1. InGaZnO4 quenched into the amorphous state at 270 K ps⁻¹, In atom (neighbours O at 2.08, 2.08, 2.29 and 2.38 Å; nearest metal Ga at 3.19 Å; 2.04 Å from the defect) with the most spin in its sphere at an O vacancy (charge +1; the missing O was bonded to 2 In and 1 Ga; nearest metals In at 2.0 Å, In at 2.1 Å, Ga at 2.3 Å, Ga at 3.5 Å and In at 3.8 Å): r2SCAN meta-GGA (remark: not checked against measurements; a learned potential made the glass; this method's Ga and In couplings were 30 to 70% too small in two measured radicals; the isotropic part lacks core polarization; this form is never the stable one in HSE06) isotropic hyperfine interaction with the indium-115 nucleus 4358 MHz, ¹¹⁵In hyperfine coupling tensor principal component (smallest in magnitude) 4273 MHz, intermediate-magnitude principal value of the ¹¹⁵In hyperfine tensor 4276 MHz, principal ¹¹⁵In hyperfine coupling constant of greatest magnitude 4524 MHz
2. amorphous InZnO_x (In/Zn = 1/1), In atom (neighbours O at 2.05, 2.06, 2.14, 2.23 and 2.25 Å; nearest metal Zn at 3.09 Å; 4.46 Å from the defect) at an O vacancy holding two H (charge +1; as two H on metals; the missing O was bonded to 2 In and 1 Zn; nearest metals Zn at 1.8 Å, In at 2.1 Å, In at 2.2 Å, In at 3.2 Å and In at 3.4 Å): r2SCAN meta-GGA (remark: a learned potential made the glass; the structure isn't a minimum in HSE06; this method's Ga and In couplings were 30 to 70% too small in two measured radicals; the isotropic part lacks core polarization; this form is never the stable one in HSE06) isotropic hyperfine interaction with the indium-115 nucleus -35.8 MHz, ¹¹⁵In hyperfine coupling tensor principal component (smallest in magnitude) -34.7 MHz, intermediate-magnitude principal value of the ¹¹⁵In hyperfine tensor -36.0 MHz, principal ¹¹⁵In hyperfine coupling constant of greatest magnitude -36.5 MHz
3. a-InGaZnO (In:Ga:Zn = 1:1:2), In atom (neighbours O at 2.08, 2.11, 2.14, 2.15 and 2.23 Å; nearest metal Zn at 3.06 Å; 4.76 Å from the defect) at an O vacancy (charge +1; the missing O was bonded to 2 In, 1 Ga and 1 Zn; nearest metals Ga at 1.9 Å, In at 2.1 Å, Zn at 2.5 Å, In at 2.7 Å and Ga at 3.0 Å): LAK on r²SCAN geometries (remark: not checked against measurements; a learned potential made the glass; the isotropic part lacks core polarization; this form is never the stable one in HSE06) isotropic hyperfine interaction with the indium-115 nucleus 126 MHz, ¹¹⁵In hyperfine coupling tensor principal component (smallest in magnitude) 121 MHz, intermediate-magnitude principal value of the ¹¹⁵In hyperfine tensor 121 MHz, principal ¹¹⁵In hyperfine coupling constant of greatest magnitude 136 MHz
4. a-InGaZnO (In:Ga:Zn = 2:1:2), In atom (neighbours O at 2.08, 2.12, 2.16, 2.16 and 2.22 Å; nearest metal Zn at 3.03 Å; 3.17 Å from the defect) at interstitial H (charge 0; as H on metal; nearest metals Zn at 1.7 Å, In at 2.0 Å, Zn at 3.1 Å, In at 3.2 Å and Ga at 3.3 Å): HSE06 on r²SCAN geometries (remark: a learned potential made the glass; the structure isn't a minimum in HSE06; this method's Ga and In couplings were 30 to 70% too small in two measured radicals; the isotropic part lacks core polarization; this form is never the stable one in HSE06) isotropic hyperfine interaction with the indium-115 nucleus -54.9 MHz, ¹¹⁵In hyperfine coupling tensor principal component (smallest in magnitude) -53.4 MHz, intermediate-magnitude principal value of the ¹¹⁵In hyperfine tensor -54.3 MHz, principal ¹¹⁵In hyperfine coupling constant of greatest magnitude -57.0 MHz
5. a-InGaZnO (In:Ga:Zn = 10:1:1), metal with the most spin at an O vacancy (charge +1): LAK on r²SCAN geometries (remark: not checked against measurements; a learned potential made the glass; the isotropic part lacks core polarization; such forms are almost never the stable ones; some sites may ionize in a larger cell; some sites ionize in HSE06) isotropic ¹¹⁵In hyperfine coupling (mean over 6 sites where that is In) 2913 MHz, lowest ¹¹⁵In Fermi contact hyperfine coupling over 6 sites where the metal in question is In 1476 MHz, isotropic part of the ¹¹⁵In hyperfine tensor (highest across 6 sites where the atom concerned is In) 4710 MHz, scatter (1σ) of the isotropic ¹¹⁵In hyperfine coupling (over 6 sites where that is In) 1132 MHz, isotropic ¹¹⁵In hyperfine coupling (mean over the 3 sites where it's bonded to 3 O) 3769 MHz, isotropic ¹¹⁵In hyperfine coupling (mean over the 3 sites where it's bonded to 4 O) 2057 MHz
6. amorphous In-Ga-Zn oxide (In:Ga:Zn = 4:1:1), In atom (neighbours O at 2.04, 2.08, 2.09 and 2.09 Å; H at 2.21 Å; nearest metal Zn at 3.12 Å; 2.21 Å from the defect) at interstitial H (charge 0; as H on metal; nearest metals Zn at 2.0 Å, In at 2.2 Å, Zn at 2.6 Å, In at 2.8 Å and In at 3.1 Å): r2SCAN meta-GGA (remark: a learned potential made the glass; the structure isn't a minimum in HSE06; this method's Ga and In couplings were 30 to 70% too small in two measured radicals; the isotropic part lacks core polarization; this form is never the stable one in HSE06) isotropic hyperfine interaction with the indium-115 nucleus -307 MHz, ¹¹⁵In hyperfine coupling tensor principal component (smallest in magnitude) -286 MHz, intermediate-magnitude principal value of the ¹¹⁵In hyperfine tensor -315 MHz, principal ¹¹⁵In hyperfine coupling constant of greatest magnitude -320 MHz
7. amorphous In-Ga-Zn oxide (In:Ga:Zn = 3:1:2), In atom (neighbours O at 2.07, 2.15, 2.16, 2.20 and 2.23 Å; nearest metal Zn at 3.23 Å; 4.2 Å from the defect) at interstitial H (charge 0; as H on metal; nearest metals Zn at 1.7 Å, In at 1.9 Å, In at 2.8 Å, Zn at 2.9 Å and Zn at 3.0 Å): HSE06 on r²SCAN geometries (remark: a learned potential made the glass; the structure isn't a minimum in HSE06; this method's Ga and In couplings were 30 to 70% too small in two measured radicals; the isotropic part lacks core polarization; this form is never the stable one in HSE06) isotropic hyperfine interaction with the indium-115 nucleus -126 MHz, ¹¹⁵In hyperfine coupling tensor principal component (smallest in magnitude) -121 MHz, intermediate-magnitude principal value of the ¹¹⁵In hyperfine tensor -126 MHz, principal ¹¹⁵In hyperfine coupling constant of greatest magnitude -130 MHz
8. a-InGaZnO (In:Ga:Zn = 2:3:1), In atom (neighbours O at 2.17, 2.18, 2.19, 2.21 and 2.36 Å; H at 1.98 Å; nearest metal In at 2.98 Å; 1.98 Å from the defect) at an O vacancy holding one H (charge 0; as H on metal; the missing O was bonded to 1 In and 2 Ga; nearest metals Ga at 1.8 Å, Ga at 1.9 Å, In at 2.2 Å, Ga at 3.5 Å and Ga at 3.8 Å): LAK on r²SCAN geometries (remark: not checked against measurements; a learned potential made the glass; the isotropic part lacks core polarization; this form is never the stable one in HSE06) isotropic hyperfine interaction with the indium-115 nucleus 190 MHz, ¹¹⁵In hyperfine coupling tensor principal component (smallest in magnitude) 179 MHz, intermediate-magnitude principal value of the ¹¹⁵In hyperfine tensor 180 MHz, principal ¹¹⁵In hyperfine coupling constant of greatest magnitude 211 MHz
9. a-InGaZnO (In:Ga:Zn = 1:2:1), In atom (neighbours O at 2.14, 2.15, 2.26 and 2.26 Å; H at 2.23 Å; nearest metal Zn at 3.02 Å; 1.71 Å from the defect) with the most spin in its sphere at an O vacancy holding one H (charge 0; as H on metal; the missing O was bonded to 2 In, 1 Ga and 1 Zn; nearest metals In at 1.7 Å, Zn at 1.9 Å, Ga at 2.5 Å, In at 2.7 Å and Zn at 3.9 Å): LAK on r²SCAN geometries (remark: not checked against measurements; a learned potential made the glass; the isotropic part lacks core polarization; this form is never the stable one in HSE06) isotropic hyperfine interaction with the indium-115 nucleus 2890 MHz, ¹¹⁵In hyperfine coupling tensor principal component (smallest in magnitude) 2818 MHz, intermediate-magnitude principal value of the ¹¹⁵In hyperfine tensor 2823 MHz, principal ¹¹⁵In hyperfine coupling constant of greatest magnitude 3028 MHz
10. amorphous In-Ga-Zn oxide (In:Ga:Zn = 2:1:3), In atom (neighbours O at 2.05, 2.09, 2.16, 2.32 and 2.39 Å; nearest metal Zn at 2.77 Å; 2.05 Å from the defect) at an O vacancy (charge +1; the missing O was bonded to 3 In and 1 Zn; nearest metals Zn at 1.9 Å, In at 2.1 Å, In at 2.6 Å, In at 2.6 Å and In at 3.2 Å): r2SCAN meta-GGA (remark: not checked against measurements; a learned potential made the glass; it may ionize in a larger cell; this method's Ga and In couplings were 30 to 70% too small in two measured radicals; the isotropic part lacks core polarization; this form is never the stable one in HSE06) isotropic hyperfine interaction with the indium-115 nucleus 1188 MHz, ¹¹⁵In hyperfine coupling tensor principal component (smallest in magnitude) 1111 MHz, intermediate-magnitude principal value of the ¹¹⁵In hyperfine tensor 1119 MHz, principal ¹¹⁵In hyperfine coupling constant of greatest magnitude 1335 MHz
11. a-InGaZnO (In:Ga:Zn = 1:4:1), In atom (neighbours O at 2.09, 2.09, 2.12, 2.21 and 2.30 Å; nearest metal Ga at 3.11 Å; 4.92 Å from the defect) at an O vacancy (charge +1; the missing O was bonded to 3 Ga and 1 Zn; nearest metals Ga at 1.7 Å, Ga at 2.0 Å, Ga at 2.4 Å, Zn at 2.6 Å and Ga at 3.6 Å): HSE06 on r²SCAN geometries (remark: not checked against measurements; a learned potential made the glass; this method's Ga and In couplings were 30 to 70% too small in two measured radicals; the isotropic part lacks core polarization; this form is never the stable one in HSE06) isotropic hyperfine interaction with the indium-115 nucleus 123 MHz, ¹¹⁵In hyperfine coupling tensor principal component (smallest in magnitude) 121 MHz, intermediate-magnitude principal value of the ¹¹⁵In hyperfine tensor 121 MHz, principal ¹¹⁵In hyperfine coupling constant of greatest magnitude 128 MHz
12. amorphous InGaO_x (In/Ga = 3/1), In atom (neighbours O at 2.04, 2.14, 2.22 and 2.23 Å; nearest metal Ga at 3.17 Å; 1.97 Å from the defect) with the most spin in its sphere at an O vacancy (charge +1; the missing O was bonded to 4 In; nearest metals In at 2.0 Å, In at 2.3 Å, In at 2.6 Å, In at 3.4 Å and In at 3.9 Å): HSE06 on r²SCAN geometries (remark: not checked against measurements; a learned potential made the glass; it may ionize in a larger cell; this method's Ga and In couplings were 30 to 70% too small in two measured radicals; the isotropic part lacks core polarization; this form is never the stable one in HSE06) isotropic hyperfine interaction with the indium-115 nucleus 2165 MHz, ¹¹⁵In hyperfine coupling tensor principal component (smallest in magnitude) 2095 MHz, intermediate-magnitude principal value of the ¹¹⁵In hyperfine tensor 2097 MHz, principal ¹¹⁵In hyperfine coupling constant of greatest magnitude 2301 MHz
13. amorphous InZnO_x (In/Zn = 2/1), In atom (neighbours O at 2.07, 2.13, 2.20 and 2.41 Å; nearest metal In at 3.06 Å; 1.82 Å from the defect) with the most spin in its sphere at an O vacancy (charge +1; the missing O was bonded to 3 In and 1 Zn; nearest metals In at 1.8 Å, In at 2.2 Å, Zn at 2.2 Å, In at 2.8 Å and In at 3.6 Å): LAK on r²SCAN geometries (remark: not checked against measurements; a learned potential made the glass; it may ionize in a larger cell; the isotropic part lacks core polarization; this form is never the stable one in HSE06) isotropic hyperfine interaction with the indium-115 nucleus 3789 MHz, ¹¹⁵In hyperfine coupling tensor principal component (smallest in magnitude) 3717 MHz, intermediate-magnitude principal value of the ¹¹⁵In hyperfine tensor 3720 MHz, principal ¹¹⁵In hyperfine coupling constant of greatest magnitude 3930 MHz
14. a-InGaZnO (In:Ga:Zn = 3:2:1), metal with the most spin at an O vacancy holding one H (charge 0; with one electron trapped on metals): LAK on r²SCAN geometries (remark: not checked against measurements; a learned potential made the glass; the isotropic part lacks core polarization; such forms are almost never the stable ones; most sites may ionize in a larger cell) isotropic ¹¹⁵In hyperfine coupling (mean over 4 sites where that is In) 3695 MHz, lowest ¹¹⁵In Fermi contact hyperfine coupling over 4 sites where the metal in question is In 2139 MHz, isotropic part of the ¹¹⁵In hyperfine tensor (highest across 4 sites where the atom concerned is In) 5305 MHz, scatter (1σ) of the isotropic ¹¹⁵In hyperfine coupling (over 4 sites where that is In) 1564 MHz
15. a-InGaZnO (In:Ga:Zn = 5:1:6), In atom (neighbours O at 2.08, 2.11, 2.14, 2.17 and 2.20 Å; nearest metal Zn at 3.06 Å; 4.86 Å from the defect) at an O vacancy holding one H (charge 0; as H on metal; the missing O was bonded to 2 In and 2 Zn; nearest metals In at 2.0 Å, Zn at 2.0 Å, In at 2.2 Å, Zn at 2.7 Å and Ga at 3.6 Å): r2SCAN meta-GGA (remark: not checked against measurements; a learned potential made the glass; this method's Ga and In couplings were 30 to 70% too small in two measured radicals; the isotropic part lacks core polarization; this form is never the stable one in HSE06) isotropic hyperfine interaction with the indium-115 nucleus 33.4 MHz, ¹¹⁵In hyperfine coupling tensor principal component (smallest in magnitude) 32.2 MHz, intermediate-magnitude principal value of the ¹¹⁵In hyperfine tensor 32.2 MHz, principal ¹¹⁵In hyperfine coupling constant of greatest magnitude 35.8 MHz
16. a-InGaZnO (In:Ga:Zn = 5:1:3), In atom (neighbours O at 2.08, 2.15, 2.16, 2.18 and 2.19 Å; nearest metal Zn at 3.16 Å; 5.02 Å from the defect) at an O vacancy (charge +1; the missing O was bonded to 2 In, 1 Ga and 1 Zn; nearest metals In at 2.1 Å, Zn at 2.3 Å, In at 2.6 Å, In at 3.2 Å and Ga at 3.2 Å): LAK on r²SCAN geometries (remark: not checked against measurements; a learned potential made the glass; it may ionize in a larger cell; the isotropic part lacks core polarization; this form is never the stable one in HSE06) isotropic hyperfine interaction with the indium-115 nucleus 128 MHz, ¹¹⁵In hyperfine coupling tensor principal component (smallest in magnitude) 127 MHz, intermediate-magnitude principal value of the ¹¹⁵In hyperfine tensor 128 MHz, principal ¹¹⁵In hyperfine coupling constant of greatest magnitude 129 MHz